Computed values

r2SCAN molecular dynamics predicts that the recoil ejection of SiCl2 from the surface of α-quartz SiO<sub>2</sub>(0001) with 9.7 geminal silanols per nm², then OH replaced by Cl at 6.3 per nm² (SiCl<sub>2</sub> launched outward along the surface normal with 27.9 eV, all its atoms at one velocity, 2 Si-O surface bonds, Si 3.86 Å below the highest atom, 1.44 nm² cell at 0 K, single run, the outgoing fragment being the kicked atoms with any ligands still hanging on, minus any that broke away) has a kinetic energy associated with the fragment's normal velocity at 7.34 fs of 25.18 eV, a kinetic energy associated with the fragment's normal velocity at 14.81 fs of 20.86 eV, a kinetic energy associated with the fragment's normal velocity at 22.57 fs of 16.80 eV, a kinetic energy associated with the fragment's normal velocity at 32.3 fs of 12.51 eV, a kinetic energy associated with the fragment's normal velocity at 44.27 fs of 9.46 eV and a kinetic energy associated with the fragment's normal velocity at 54.77 fs of 9.38 eV. r2SCAN molecular dynamics predicts that the recoil ejection of SO from the surface of monolayer of MoS2, then modified (S replaced by 2 O: 2.9 per nm²) (SO launched outward along the surface normal with 2.449 eV, all its atoms at one velocity, 2 S-O surface bonds, S 0.87 Å below the highest atom, 1.40 nm² cell at 0 K, single run, the outgoing fragment being the kicked atoms with any ligands still hanging on, minus any that broke away) (remark: may be off, as the trajectory didn't conserve energy well) has a kinetic energy associated with the fragment's normal velocity at 19.81 fs of 1.53 eV, a kinetic energy associated with the fragment's normal velocity at 40.81 fs of 1.02 eV, a kinetic energy associated with the fragment's normal velocity at 67.81 fs of 0.66 eV, a kinetic energy associated with the fragment's normal velocity at 103.81 fs of 0.40 eV, a kinetic energy associated with the fragment's normal velocity at 163.81 fs of 0.03 eV and a kinetic energy associated with the fragment's normal velocity at 394.8 fs of 0.10 eV. r2SCAN molecular dynamics gives the recoil ejection of HfCl(OH2) from the surface of amorphous HfO2 with 6.7 OH per nm², then modified (added HCl: 3.3 per nm²) (kick along the outward normal to the group fragment of 1 Hf, 1 Cl, 1 O and 2 H as a whole, which has 5 Hf-O bonds to the surface and whose Hf lies 2.37 Å below the highest atom, 1.19 nm² cell at 0 K, one trajectory after a recoil of 11.6 eV, the departing fragment being the kicked atoms with any ligands that hung on them, less any that have broken away) (remark: may be off, as the trajectory didn't conserve energy well; a learned potential made the glass) a kinetic energy associated with the fragment's normal velocity at 17.8 fs of 9.47 eV, a kinetic energy associated with the fragment's normal velocity at 37.3 fs of 6.20 eV, a kinetic energy associated with the fragment's normal velocity at 61.3 fs of 3.54 eV, a kinetic energy associated with the fragment's normal velocity at 94.3 fs of 2.20 eV, a kinetic energy associated with the fragment's normal velocity at 140.8 fs of 0.89 eV and a kinetic energy associated with the fragment's normal velocity at 206.8 fs of 0.66 eV. r2SCAN molecular dynamics gives the recoil ejection of Ga(OH2) from the surface of initially bare amorphous InGaZnO4, then modified (added HCl: 12.0 per nm²) (kick along the outward normal to the group Ga(OH2) as a whole, which has 4 Ga-O bonds to the surface and whose Ga lies 6.90 Å below the highest atom, 1.16 nm² cell at 0 K, one trajectory after a recoil of 20.41 eV, the departing fragment being the kicked atoms with any ligands that hung on them, less any that have broken away) (remark: may be off, as the trajectory didn't conserve energy well; a learned potential made the glass) a kinetic energy associated with the fragment's normal velocity at 194.66 fs of 5.67 eV, a kinetic energy associated with the fragment's normal velocity at 209.63 fs of 4.40 eV, a kinetic energy associated with the fragment's normal velocity at 227.03 fs of 3.84 eV, a kinetic energy associated with the fragment's normal velocity at 244.05 fs of 3.60 eV and a kinetic energy associated with the fragment's normal velocity at 261.06 fs of 3.29 eV. r2SCAN molecular dynamics predicts that the recoil ejection of AlF from the surface of fluorinated α-Al<sub>2</sub>O<sub>3</sub> (0001) with terminal and bridging F coverages of 5.1 and 5.1 nm⁻² (outward-normal kick to the whole AlF group incl. shared ligands, 5 Al-O and 2 F-Al bonds to the surface, Al 3.24 Å below the highest atom, 1.37 nm² cell, 0 K, one trajectory, 33.07 eV recoil, departing fragment = kicked atoms plus ligands that stayed on them, minus any that broke away) has a kinetic energy associated with the fragment's normal velocity at 124.87 fs of 1.00 eV and a kinetic energy associated with the fragment's normal velocity at 152.17 fs of 0.47 eV. r2SCAN molecular dynamics gives the recoil ejection of GeF from the surface of fluorinated rutile GeO2(110), with 5.6 terminal F and 5.6 bridging F per nm² (GeF (bridging ligands included) given a 18.0 eV kick normal to and out of the surface, 4 Ge-O, 1 Ge-F and 1 F-Ge bonds to the surface, Ge lying 1.96 Å below the top atom, 1.07 nm² lateral cell, 0 K, one MD run, desorbing fragment = kicked atoms with retained ligands, minus any that broke loose) a kinetic energy associated with the fragment's normal velocity at 101.33 fs of 2.12 eV.